AlNiTi6 in Pm-3, no. 200, -0.5% (001) biaxial strain by PET-OMAD-S (machine-learned potential) -> energy difference ΔE with respect to the unstrained lattice 0.544 meV atom⁻¹, mean biaxial stress (tension positive) -1.151 GPa
AuMgRbTe2 in I-4m2, no. 119 by TM -> atomic volume 30 Å³ per atom
AlAg2 in Cmmm, no. 65 by rMS-RPBEl -> computed energy band gap 0.0 eV
Ga2Ni2ScSr in P-3m1, no. 164 by SevenNet-l3i5 (machine-learned potential) -> ΔHf -0.5 eV atom⁻¹
Mn4Pd5 in I4/mmm by HSE06 hybrid DFT (remark: not the ground state) -> computed energy band gap 0.0 eV
Ir2NbVO8 in Pmmm by r2SCAN meta-GGA (remark: doubtful: the cell isn't fully relaxed) -> DOS within ~0.4 eV of EF 0.391 states/eV per atom, near-EF spin polarization 29.07 %, largest on-site spin moment 1.021 μ_B
Cr7Ge in Pm-3, no. 200, +2% (111) biaxial strain, out-of-plane dimension fixed by r2SCAN+SOC -> DOS within ~0.2 eV of EF 0.774 states/eV per atom
AlCd2CuTe4 in I-42m, no. 121 by DFT (PBEsol) -> atomic volume 30 Å³ per atom
ZnMnF4 in Pnc2, no. 30 by PET-OMat-S (machine-learned potential) (remark: not the ground state) -> atomic volume 13 Å³ per atom
GaCoNiRu in F-43m, no. 216 by RPA@PBEsol (remark: doubtful: it includes the strain energy of another functional's geometry) -> ΔHf -0.1 eV atom⁻¹
Co3Cr5 in Cmmm, no. 65 by DFT (PBEsol) (remark: without LO-TO splitting) -> highest-frequency Γ mode without LO–TO splitting 338 cm^-1
corundum-type In2O3 in R-3c, +6.75% shear strain between [1-100] and [11-20] by BLYP (remark: doubtful) -> mh* (harmonic average over directions) 1.500 m_0